formula  space group  case  functional  remark  result
Ti2CuAl9  P-3m1  -  r2SCAN meta-GGA  -  mean density of states in a window of roughly ±0.4 eV centred on E$_F$ 0.385 states/eV per atom
IrGe  Pnma  -  BEEF-vdW  -  mean density of states in a window of roughly ±0.4 eV centred on E$_F$ 0.527 states/eV per atom
ScCu3AuSn  R3m  -  GAM  doubtful: it relaxed to a cell whose proportions differ from the given one's by over 8%  mean density of states in a window of roughly ±0.4 eV centred on E$_F$ 0.623 states/eV per atom; enthalpy of mixing ΔH$_{mix}$ from the F$\bar{4}$3m end members ScCu$_4$Sn and ScAu$_4$Sn -5.756 meV per atom
GeSi5C5Sn  P3m1  at 20 GPa  optB88-vdW  -  mean density of states in a window of roughly ±0.4 eV centred on E$_F$ 0.115 states/eV per atom
B2 AlCo  #221  -  MVS  doubtful  mean density of states in a window of roughly ±0.4 eV centred on E$_F$ 0.468 states/eV per atom
La3Y3InGa2Ge3  C2  +3% biaxial strain in the (001) plane  r2SCAN meta-GGA  -  mean density of states in a window of roughly ±0.4 eV centred on E$_F$ 0.704 states/eV per atom; energy difference ΔE with respect to the unstrained lattice 19.60 meV per atom; average in-plane normal stress (+ tensile, − compressive) 3.720 GPa
N3 Ti2 Zr1  #129  -  GGA-PBEsol  -  mean density of states in a window of roughly ±0.4 eV centred on E$_F$ 0.393 states/eV per atom; G$_H$ 181.1 GPa; Young's modulus (Voigt–Reuss–Hill average) 445.8 GPa; elastic tensor component C$_{11}$ 518.5 GPa; elastic tensor component C$_{12}$ 202.3 GPa; elastic tensor component C$_{13}$ 116.8 GPa
C6 Si3 Ta2 Ti1  #156  shear strain of +2.4% between the [0001] and [11$\bar{2}$0] directions  r2SCAN+SOC  -  mean density of states in a window of roughly ±0.4 eV centred on E$_F$ 0.284 states/eV per atom; energy difference ΔE with respect to the unstrained lattice 1.235 meV per atom; shearing stress 1.372 GPa
Cd3 Sn1 Zn2  #123  -  BLYP  -  mean density of states in a window of roughly ±0.4 eV centred on E$_F$ 0.358 states/eV per atom
WZr4TiN6  P4mm  on the lattice of HfZr4TiN6  r2SCAN meta-GGA  -  mean density of states in a window of roughly ±0.4 eV centred on E$_F$ 0.437 states/eV per atom
Sr2Ca2Ru4SiGe3  I4mm  +2.4% biaxial strain in the (001) plane  MS-B86bl  -  mean density of states in a window of roughly ±0.4 eV centred on E$_F$ 0.373 states/eV per atom
Al2 Ba1 Ga1 In1 Sr1  #44  -  DFT-LDA  -  mean density of states in a window of roughly ±0.4 eV centred on E$_F$ 0.392 states/eV per atom
Ca4 Ga2 Ir1 Ru3 Si2  #42  -  r2SCAN meta-GGA  -  mean density of states in a window of roughly ±0.4 eV centred on E$_F$ 0.466 states/eV per atom; frequency of the highest optical mode at Γ in the computed cell 382.2 1/cm; enthalpy of mixing ΔH$_{mix}$ from the P4mm end members Ca$_2$Ir$_2$GaSi and Ca$_2$Ru$_2$GaSi -12.37 meV per atom
As3 Hf2 Pb1  #115  -  GGA-PBEsol  -  mean density of states in a window of roughly ±0.4 eV centred on E$_F$ 0.399 states/eV per atom; frequency of the highest optical mode at Γ in the computed cell 228.8 1/cm
Nb6 Ti2 Zr1  #69  -  HSE06 hybrid DFT  -  mean density of states in a window of roughly ±0.4 eV centred on E$_F$ 1.201 states/eV per atom; frequency of the highest optical mode at Γ in the computed cell 192.1 1/cm; enthalpy of mixing ΔH$_{mix}$ from the I4/mmm end members TiNb$_2$ and ZrNb$_2$ 14.68 meV per atom
S8 Sn1 Ta2 W1  #156  -  DFT-LDA  -  mean density of states in a window of roughly ±0.4 eV centred on E$_F$ 0.382 states/eV per atom
Se1 Zr1  #62  same cell size and shape as TiSe  r2SCAN meta-GGA  -  mean density of states in a window of roughly ±0.4 eV centred on E$_F$ 0.335 states/eV per atom
As1 Ba1 Sc1  #129  -  r2SCAN+SOC  -  mean density of states in a window of roughly ±0.4 eV centred on E$_F$ 0.892 states/eV per atom
Hf4 Mg3 Zr2  #2  -  r2SCAN meta-GGA  -  mean density of states in a window of roughly ±0.4 eV centred on E$_F$ 0.630 states/eV per atom; G$_H$ 51.61 GPa; Young's modulus (Voigt–Reuss–Hill average) 126.9 GPa; frequency of the highest optical mode at Γ in the computed cell 247.8 1/cm; enthalpy of mixing ΔH$_{mix}$ from the R$\bar{3}$m end members MgZr$_2$ and MgHf$_2$ 2.701 meV per atom; Poisson's ratio (Voigt–Reuss–Hill average) 0.229
Y6Ge2TeSe3  C2  -  r2SCAN meta-GGA  -  mean density of states in a window of roughly ±0.4 eV centred on E$_F$ 0.303 states/eV per atom; frequency of the highest optical mode at Γ in the computed cell 216.0 1/cm; enthalpy of mixing ΔH$_{mix}$ from the Immm end members Y$_3$GeTe$_2$ and Y$_3$GeSe$_2$ 11.77 meV per atom
Ti4AgZn  P4/mmm  -  r2SCAN meta-GGA  -  mean density of states in a window of roughly ±0.4 eV centred on E$_F$ 0.714 states/eV per atom
Au2 In1 O4  #88  same cell size and shape as Cu$_2$InO$_4$  r2SCAN meta-GGA  -  mean density of states in a window of roughly ±0.4 eV centred on E$_F$ 0.405 states/eV per atom
Co2 Ge2 Ni1 Pt1  #25  -  TM  -  mean density of states in a window of roughly ±0.4 eV centred on E$_F$ 0.727 states/eV per atom; spin polarization near the Fermi level -57.20 %; largest local magnetic moment (spin contribution) 1.198 μ_B
Al1 Co1 Cu1 Zn1  #35  -  AM05  -  mean density of states in a window of roughly ±0.4 eV centred on E$_F$ 0.495 states/eV per atom; spin polarization near the Fermi level -0.41 %; largest local magnetic moment (spin contribution) 0.320 μ_B